Computed values

trigonal NbLiRbCl6 (space group #163); r2SCAN+rVV10; Cl NQR frequency ν_NQR (highest line): 8.16 MHz
tetragonal Zn2MnBa2As2O2 (space group #139); r2SCAN meta-GGA; As NQR frequency ν_NQR (highest line): 3.81 MHz; principal component of the electric field gradient at the oxygen site: 4.89 ×10²¹ V/m²; EFG asymmetry parameter η at the O site: 0.66; O NQCC (absolute value): 3.03 MHz; O NQR frequency ν_NQR (highest line): 0.847 MHz
cubic UPbBa2O6 (space group #225); r2SCAN meta-GGA; O NQR frequency ν_NQR (highest line): 0.164 MHz
Ba2HfZrO6 (space group Fm-3m); r2SCAN meta-GGA; O NQR frequency ν_NQR (highest line): 0.118 MHz